tetragonal Pd2 Sc3 Zr1 (P4/mmm), (110) surface, 9.3 Å slab | v2-sregTM | calculated energy band gap 0.00 eV
monoclinic H1 O1 S1 Y1 (P2_1/m), (010) surface, 3.9 Å slab | SCAN+rVV10 (remark: doubtful: it includes the strain energy of another functional's geometry) | γ_surf 0.73 J m⁻²
VMo2 (Cmcm), neutral Mo-on-V antisite, 36-atom cell, Mo-rich | MACE-MPA-0 (machine-learned potential) | formation energy -0.10 eV
hexagonal Fr2 Rb1 Sb1 (P6_3/mmc), (0001) surface, 12.0 Å slab | HISS | calculated energy band gap 0.56 eV
monoclinic O3 P1 Tl1 (P2_1/c), (001) surface, 12.1 Å slab | HSE12s | electron affinity (EA) 2.34 eV
L12 VRh3, La replacing vanadium, 1-in-8 replacement | DFT (r2SCAN) | substitution energy E_sub 0.82 eV
tetragonal In1 Nb5 (P4/mmm), neutral missing Nb atom (next to 14 Nb), periodic cell with 24 atoms | DFT (PBEsol) | DOS within ~0.4 eV of EF 0.932 states/eV per atom
corundum-type V2O3 (R-3c), Zr replacing vanadium, 1-in-16 replacement | HISS | DOS within ~0.4 eV of EF 0.079 states/eV per atom | spin polarization near the Fermi level 99.91 % | total spin magnetic moment of the cell 31 Bohr magnetons | largest atomic spin magnetic moment 1.763 Bohr magnetons
tetragonal Ni1 Si2 (I4/mmm), Al replacing Ni, doped at 1 in 8, biaxially strained by -0.75% in the (001) plane | SevenNet-0 (machine-learned potential) | substitution energy E_sub 2.25 eV
tetragonal K2 O4 Os1 Rb1 (I-4m2), (100) surface, 9.5 Å slab | hybrid DFT (HSE06) | calculated energy band gap 0.63 eV
monoclinic Hf2 Se5 Sn1 Te1 (Cm), free-standing 2D crystal, 2-layer | r2SCAN+D3(BJ) | cleavage energy Ecl 0.32 J m⁻²
hexagonal Ga1 La3 Mn1 S7 (P6_3), neutral interstitial H, periodic cell with 24 atoms | r2SCAN+rVV10 (remark: not the ground state) | calculated largest spacing between adjacent energy levels near the Fermi level 1.059 eV | calculated energy gap between occupied and unoccupied states 0.056 eV
hexagonal Al1 Co1 Ti1 (P6_3/mmc), (10-10) surface, 10.8 Å slab | DFT (r2SCAN) | γ_surf 2.49 J m⁻²
RaS2 (C2/c), (010) surface, 9.6 Å film | mTASK | electron affinity (EA) 1.31 eV
tetragonal Ca1 Ge2 Ni1 Ru1 (I-4m2), (100) surface, 6.0 Å slab | optB86b-vdW (remark: doubtful: it includes the strain energy of another functional's geometry) | γ_surf 1.64 J m⁻²
Fe6CoPt2Ni (P4mm), (110) surface, 3.8 Å film | hybrid DFT (HSE06) | DOS within ~0.2 eV of EF 0.230 states/eV per atom | spin polarization near the Fermi level -13.40 % | largest atomic spin magnetic moment 3.575 Bohr magnetons
tetragonal Al7 Cu3 Ru4 (P4/mmm), Ga replacing Al (site 3 of 4), 7.14% Ga doping | DFT (PBEsol) | DOS within ~0.4 eV of EF 0.339 states/eV per atom
orthorhombic Cs3 F1 H2 (Immm) | DFT (r2SCAN) | unit-cell edge length a 4.389 Å | b 6.225 Å | c-axis lattice parameter 13.26 Å
orthorhombic La2 O1 Se2 (Cmc2_1) | HISS | calculated direct band gap 3.292 eV
orthorhombic Co7 Rh3 (Amm2), (110) surface, 3.9 Å slab | hybrid DFT (HSE06) | calculated energy band gap 0.00 eV
tetragonal Ge2 La1 Rh1 Zn1 (I-4m2), neutral missing Rh atom, 25-atom supercell, elemental reference states | SG4 (remark: doubtful: it includes the strain energy of another functional's geometry) | formation energy 1.45 eV
cubic Eu1 Ge1 Pt1 (P2_13), (001) surface, 12.9 Å slab | DFT (r2SCAN) | γ_surf 1.18 J m⁻²
monoclinic Bi4 Cd1 Cu1 S8 (C2/m) | DFT (PBEsol) | ΔHf -0.37 eV per atom
tetragonal Mg1 Mn1 Se2 (P-4m2) | DFT-LDA | total magnetic moment per atom 1.25 μB per atom
Mg5Si3 (Fmmm) | vdW-DF3-opt2 | DOS within ~0.4 eV of EF 0.341 states/eV per atom
Ti4Co7Ge3Si3 (R3m), neutral Ti vacancy (12-fold site), 34-atom cell | DFT-LDA | DOS within ~0.4 eV of EF 0.616 states/eV per atom
triclinic Ag2 F5 Pd1 (P-1), neutral missing Pd atom, periodic cell with 32 atoms | PBEsol+DMFT | max. long-lived d moment (PM state) 1.650 Bohr magnetons | largest unscreened (instantaneous) d-shell local moment 1.753 Bohr magnetons
G-phase Ti6Ni7Al16, Co replacing Ni (site 1 of 2), 1-in-7 replacement | LDA (VWN) | DOS within ~0.4 eV of EF 0.434 states/eV per atom
Ac1 I1 Pt1, Br replacing I in a sheet, 25% Br doping | HSE12 | calculated largest spacing between adjacent energy levels near the Fermi level 1.042 eV | calculated energy gap between occupied and unoccupied states 1.042 eV
β-tridymite SiO2 (P6_3/mmc) | EV93 (remark: doubtful) | hole conductivity effective mass (directional harmonic mean) 1.525 m_e
tetragonal Ag1 Cu2 P1 Se4 (I-42m), (100) surface, 11.4 Å slab | DFT (r2SCAN) | ionization potential (IP) 5.46 eV
monoclinic Ca4 Cu1 Ir1 (C2/c), (001) surface, 8.0 Å slab | vdW-DF3-opt1 | DOS within ~0.2 eV of EF 0.763 states/eV per atom